[r2SCAN] rhodium monosilicide (P2_13, No. 198), isolated [110] wire in vacuum, 0.59 nm in diameter,, 14 atoms/cell, cell formula Rh7Si7, 300 K, I ∥ wire axis (remark: not checked against measurements): ballistic conductance = 1.64 G₀, ballistic conductance per cross-sectional area = 0.468 ×10¹⁵ S/m², ratio to the bulk's ballistic conductance per area = 4.77, ratio to the bulk's conductivity (at the same constant relaxation time) = 4.17
[ωB97M-V//ωB97X-D3(BJ)] the gas-phase ion-pair formation e⁻ + NbFCl4 → NbCl4⁺ + F⁻ + e⁻ (remark: not checked against measurements): thermochemical threshold energy at 0 K = 9.00 eV